Calculated properties

Crystal; Space group; Theory; Result
BaSrCuO3; Imm2; r²SCAN; electron mass (along b) 0.54 m_e
Tl; Im-3m; r²SCAN; "absorption of a small sphere in water (400 to 700 nm) 12 μm²/μm³; absorption of a small sphere in water (700 to 1350 nm) 2.9 μm²/μm³"